Computed values

MnMoTeO₆ in P2₁2₁2 / r2SCAN+U+rVV10 shifted to the HSE06 gap / direct optical absorption onset E_onset at 1 μm⁻¹ 3.36 eV / theoretical offset of the absorption onset above the band gap 0.11 eV / direct optical absorption onset E_onset at 10 μm⁻¹ 4.38 eV / direct optical absorption coefficient α at λ = 589 nm 0.00 per μm / limiting efficiency of a 0.5-micrometre-thick solar cell based on the direct absorption spectrum 1.9 %